Simulation summary

The (001) face of uranium hafnium carbide U3Hf5C8 [No. 12] was studied in RPBE (remark: on (001), next to C and U, at a higher saddle than the lowest, with the bond at 1.24 Å), where its DFT-RPBE transition state energy for dissociative chemisorption of N2 equals 0.58 eV.
Within RPBE, the (001) face of thorium iron aluminum silicide Th4Fe4AlSi3 [No. 99] (remark: on the first side of (001), next to Th, at a higher saddle than the lowest, with the bond at 1.22 Å) is found to have a DFT-RPBE transition state energy for dissociative chemisorption of N2 of 0.33 eV.